DFT results

Task: estimate the rev-vdW-DF2 result for Ge4SSe2Te [Pm] ([010] axis strained uniaxially by -0.75%) (remark: doubtful: the k-points may have missed a band edge, or a crossing of bands).
Answer: CBM effective mass 0.28 m_0

Q: What does r²SCAN give for Mo2Pt4NiSi5 [Pm] (+2% [001] uniaxial strain, lateral dimensions fixed)?
A: The density of states within about 0.4 eV of the Fermi energy is 0.437 states/eV per atom, the strain energy E_s is 5.317 meV/atom and the uniaxial stress (+ tensile, − compressive) is 5.718 GPa.

Task: estimate the MS2 result for TiWN2 [P3m1] (remark: doubtful: it includes the strain energy of another functional's geometry).
Answer: formation energy from the elements -1.0 eV per atom

Task: estimate the PET-OMAD-S (machine-learned potential) result for AuSn8Sb [C222] (-1.6% biaxial strain parallel to (001)).
Answer: V/N 26 Å3/atom

Task: estimate the LDA result for perovskite MgGeO3 [Pnma] (+1% biaxial strain in the (001) plane, other dimensions held).
Answer: CBM effective mass 0.36 m_0

Task: estimate the GGA-PBE result for aluminium sulfide (Al2S3) [R-3c].
Answer: minimum optical phonon frequency ω_min at the Γ point (imaginary modes negative) 163.1 cm-1

Q: What does SevenNet-0 (machine-learned potential) give for Ta2Co [I4/mcm]?
A: The formation energy from the elements is -0.3 eV per atom.

Task: estimate the GGA-PBEsol result for VFe3N [Pm-3m] (remark: doubtful).
Answer: density of states within about 0.2 eV of the Fermi energy 1.123 states/eV per atom, spin polarisation of the electronic states near the Fermi level -0.95 % and max. atomic spin moment m_s 1.563 μ_B

Task: estimate the PBE+rVV10L result for a 2D form of SnZrTiS6.
Answer: ionization potential (IP) 6.4 eV

Task: estimate the GGA-PBEsol result for Ge3Si3N8 [Pm] (-1.5% biaxial strain parallel to (100)).
Answer: longest N bond length in the first coordination shell 1.847 angstrom and strain along the (100) plane normal 1.220 %

Task: estimate the LDA result for Fe2Pt2PdNi [Cm] (+3.6% [100] uniaxial strain, lateral dimensions fixed).
Answer: net magnetic moment μ 1.2 μB/atom

Task: estimate the PBE+U result for Mn2Ni2Ir2O9 [P-3c1].
Answer: calculated band gap on the k-point mesh, which may exceed the true gap (0 if below 0.1 eV) 0.00 eV

Q: What does GGA-PBEsol give for PbSi3C4 [Pmm2] (remark: without LO-TO splitting)?
A: The ω_max(Γ) is 837 cm-1.

Task: estimate the GGA-PBEsol result for CaZn2 [Imma].
Answer: V/N 20 Å3/atom

Task: estimate the HSE result for vanadium dioxide (VO2) [Fd-3m].
Answer: calculated E_g 0.0 eV
Measurements on VO2 (phase not stated) find a band gap of 0.6 eV (approximate value).

Task: estimate the PET-OMat-S (machine-learned potential) result for NbPtSi2 [P4/mmm].
Answer: Hill-averaged shear modulus G_H 35.59 GPa, VRH-averaged elastic modulus E 100.2 GPa, ω_max(Γ) of the simulation cell 346.9 cm-1, Poisson's ratio (Hill) 0.408, v_L (polycrystal) 4.871 km s⁻¹ and polycrystalline transverse sound velocity 1.922 km s⁻¹